DFT results

According to r2SCAN+U, Zn3Ni13O16 [Pm-3n] has a largest atomic moment of 1.67 μB, a magnetisation of 0.00 T and a lead of parallel spins over the best other order of -93 meV per magnetic atom.
At the r2SCAN level, LaGe3Sb3Se9S3 [R3c] shows a formation energy of -0.6 eV/atom.
According to r2SCAN+U, Mg7NiO8 [R-3m] has a formation energy of -2.8 eV/atom.
At the r2SCAN level, potassium orthostannate [P-1] shows a shear modulus of 16 GPa and a Young's modulus of 41 GPa.